Calculated properties

* Ga4InP5 in R3m, rhombohedral, +2% [0001] uniaxial strain, lateral dimensions fixed: SG4 E_strain 4.006 meV per atom, uniaxial stress (tension positive) 3.186 GPa
* NiCu3La6 in Amm2, orthorhombic, uniaxially strained by +1% along [010]: vdW-DF3-opt2 near-Fermi-level density of states (DOS, window half-width ≈ 0.2 eV) 1.101 states/eV per atom
* Nb3Bi in Pm-3n: r²SCAN polycrystalline Poisson's ratio ν (Hill average) 0.314, polycrystalline longitudinal elastic wave velocity vl 5.000 km/s, polycrystalline transverse sound velocity 2.602 km/s, Debye temperature (elastic) 323.9 K
* Cu2AgSbTe4 in C2/m: HSE06 near-Fermi-level density of states (DOS, window half-width ≈ 0.4 eV) 0.331 states/eV per atom, frequency of the highest optical mode at Γ in the computed cell 210.6 1/cm